Computed values

Calculations on Ca3Al3Si2TaO14 [P321] with r2SCAN yield a computed bandgap energy of 5.25 eV.